Computed values

1. Li2ZnCdAs2 [P-4m2, tetragonal]: r²SCAN G_H 39.16 GPa, VRH Young's modulus 95.31 GPa, c11 110.2 GPa, c12 24.68 GPa, c13 33.34 GPa, c33 101.9 GPa
2. CaMgAgInSe4 [I-4, tetragonal]: PET-MAD-S 1.6 (machine-learned potential) G_H 9.60 GPa, VRH Young's modulus 26.80 GPa, max. Γ phonon freq. (computed cell) 279.5 cm^-1, mixing energy relative to Mg2AgInSe4 and Ca2AgInSe4 in the I-42m structure -4.915 meV atom⁻¹, Poisson's ratio (Voigt–Reuss–Hill average) 0.395, isotropic aggregate V_P 3.593 km s⁻¹
3. SrW2O6 [C2/m, monoclinic]: PBEsol G_H 48.40 GPa, VRH Young's modulus 126.6 GPa, Poisson's ratio (Voigt–Reuss–Hill average) 0.308, isotropic aggregate V_P 4.875 km s⁻¹, v_t (polycrystal) 2.568 km s⁻¹
4. Sn3Si2CGe4 [C2, monoclinic]: PET-MAD-S 1.6 (machine-learned potential) G_H 46.25 GPa, VRH Young's modulus 114.8 GPa, max. Γ phonon freq. (computed cell) 701.7 cm^-1, mixing energy relative to Si5CGe4 and Sn5CGe4 in the I-4 structure 20.94 meV atom⁻¹, Poisson's ratio (Voigt–Reuss–Hill average) 0.241, Vickers hardness predicted by an empirical model 6.984 GPa
5. La4Fe2AlGaC2 [I4/mmm]: HSE06 (remark: doubtful) G_H 41.14 GPa, VRH Young's modulus 103.6 GPa, max. Γ phonon freq. (computed cell) 663.2 cm^-1, Poisson's ratio (Voigt–Reuss–Hill average) 0.260
6. Cd2Zn4S3Se3 [Cm]: Stillinger-Weber (force field) G_H 31.74 GPa, VRH Young's modulus 82.42 GPa, max. Γ phonon freq. (computed cell) 439.8 cm^-1, Poisson's ratio (Voigt–Reuss–Hill average) 0.298, isotropic aggregate V_P 4.721 km s⁻¹, v_t (polycrystal) 2.531 km s⁻¹
7. Sc3Pt4In [R-3m, rhombohedral]: PET-OMat-S (machine-learned potential) G_H 34.63 GPa, VRH Young's modulus 95.50 GPa, c11 195.3 GPa, c12 114.6 GPa, c13 94.40 GPa, c33 187.1 GPa
8. Ca3MgF8 [Immm, orthorhombic]: r²SCAN G_H 23.61 GPa, VRH Young's modulus 64.29 GPa, mixing energy relative to MgF2 and CaF2 in the P42/mnm structure 24.12 meV atom⁻¹, Poisson's ratio (Voigt–Reuss–Hill average) 0.361, isotropic aggregate V_P 6.199 km s⁻¹, v_t (polycrystal) 2.888 km s⁻¹
9. RbKAgAs [P21/m]: PBEsol G_H 10.65 GPa, VRH Young's modulus 27.46 GPa, Poisson's ratio (Voigt–Reuss–Hill average) 0.288, isotropic aggregate V_P 2.926 km s⁻¹, v_t (polycrystal) 1.595 km s⁻¹, Debye characteristic temperature from elastic data 169.6 K
10. MgPbSnS3 [P3m1, trigonal]: PBEsol G_H 32.59 GPa, VRH Young's modulus 83.75 GPa, c11 100.6 GPa, c12 40.88 GPa, c13 49.88 GPa, c33 102.1 GPa
11. SrTeF6 [C2/m, monoclinic]: PBEsol G_H 13.68 GPa, VRH Young's modulus 31.29 GPa, Poisson's ratio (Voigt–Reuss–Hill average) 0.144, isotropic aggregate V_P 3.280 km s⁻¹, v_t (polycrystal) 2.116 km s⁻¹
12. CoCuInSb [Pmn21, orthorhombic]: PET-OMat-S (machine-learned potential) G_H 38.12 GPa, VRH Young's modulus 101.1 GPa, max. Γ phonon freq. (computed cell) 215.3 cm^-1, Poisson's ratio (Voigt–Reuss–Hill average) 0.326, isotropic aggregate V_P 4.122 km s⁻¹, v_t (polycrystal) 2.093 km s⁻¹
13. Zr2PtSi2 [Immm, orthorhombic]: PET-MAD-S 1.6 (machine-learned potential) G_H 92.02 GPa, VRH Young's modulus 228.2 GPa, Poisson's ratio (Voigt–Reuss–Hill average) 0.240, isotropic aggregate V_P 5.618 km s⁻¹, v_t (polycrystal) 3.286 km s⁻¹, Debye characteristic temperature from elastic data 422.7 K
14. SrAs2Se2S2 [P1, triclinic]: MACE-MPA-0 (machine-learned potential) G_H 8.90 GPa, VRH Young's modulus 22.95 GPa, max. Γ phonon freq. (computed cell) 341.4 cm^-1, mixing energy relative to SrAs2S4 and SrAs2Se4 in the P1 structure -8.578 meV atom⁻¹, Poisson's ratio (Voigt–Reuss–Hill average) 0.289, isotropic aggregate V_P 2.836 km s⁻¹
15. nickel(II) tungstate [C2/m, monoclinic]: PET-OMat-S (machine-learned potential) G_H 49.49 GPa, VRH Young's modulus 131.5 GPa, Poisson's ratio (Voigt–Reuss–Hill average) 0.328
16. Ba2LiAg3InGe3 [P-4m2, tetragonal]: PET-OMat-S (machine-learned potential) G_H 18.52 GPa, VRH Young's modulus 49.07 GPa, c11 72.13 GPa, c12 23.84 GPa, c13 41.60 GPa, c33 63.82 GPa